{"formula": "Ir1 K2 O4 Rb2", "sg": "C2/m", "xc": "DFT-r2SCAN", "convex hull distance ΔE_hull [meV/atom]": 0.0, "cohesive energy E_c [eV per atom]": 3.78, "mass per unit volume [g/cm3]": 4.67, "heat of formation with spin-orbit effects included [eV per atom]": -1.374}
{"formula": "Cd1 Cl4 In2", "sg": "Pbam", "xc": "r²SCAN+rVV10", "shortest Cd–Cl bond length [angstrom]": 2.59, "shortest In–Cl bond length [angstrom]": 2.98}
{"formula": "Ti2MnRh2CuAl2", "sg": "P-4m2", "xc": "DFT-r2SCAN", "Re(ε) at 633 nm": 13, "dielectric loss factor ε″ at 633 nm wavelength": 27}
{"formula": "In1 La3 Te2", "sg": "Immm", "xc": "r²SCAN+rVV10", "perceptual lightness L*": 65, "CIE a*": 0.00, "b*": 15, "C*_ab": 15}
{"formula": "Mg3 Ni1 Y10", "sg": "P63/mmc", "xc": "DFT-r2SCAN", "mean Bader effective charge Q_B of Y [e]": 0.75, "mean Bader effective charge Q_B of Ni [e]": -2.93}
{"formula": "Eu2 O2 S1 Se1 Zn2", "sg": "P3m1", "xc": "DFT-r2SCAN", "formation energy per atom [eV per atom]": -2.0}
{"formula": "Cs3BaCa2H9", "sg": "P-3m1", "xc": "DFT-r2SCAN", "n-type DOS effective mass [m_e]": 1.0, "effective density of states in the conduction band at 300 K [cm⁻³]": 2.6e+19, "E_CB2 − E_CB1 [eV]": 0.87, "hole effective mass [m_e]": 1.6, "density-of-states mass m_d* for holes [m_e]": 3.8, "effective density of states in the valence band at 300 K [cm⁻³]": 1.9e+20}
{"formula": "Ca2 Mo1 N4 Sr1", "sg": "Pbca", "xc": "DFT-r2SCAN", "n-type DOS effective mass [m_e]": 2.8, "effective density of states in the conduction band at 300 K [cm⁻³]": 1.2e+20, "E_CB2 − E_CB1 [eV]": 0.00, "hole effective mass [m_e]": 6.2, "density-of-states mass m_d* for holes [m_e]": 10, "effective density of states in the valence band at 300 K [cm⁻³]": 8.5e+20}
{"formula": "Ti3V2Ga6", "sg": "Pmmn", "xc": "DFT-r2SCAN", "average volume per atom [Å^3/atom]": 15}
{"formula": "F7 Pu1 Rb3", "sg": "Cm", "xc": "r²SCAN+U", "magnitude of the Pu spin magnetic moment with spin-orbit coupling [μ_B]": 3.39, "net μ_spin (SOC) [μB per formula unit]": 3.85}
{"formula": "CH4NaO7P2Sm", "sg": "P21/c", "xc": "r²SCAN+rVV10", "remark": "4f levels left out", "band gap pressure coefficient [meV/GPa]": 85.0, "computed band gap volume deformation potential [eV]": -5.20, "computed a_V (lowest direct gap) [eV]": -5.13, "hydrostatic bulk modulus [GPa]": 61.2}
{"formula": "Sr2CoFeO6", "sg": "Cmmm", "xc": "DFT-HSE06", "computed band gap in one spin channel [eV]": 1.23}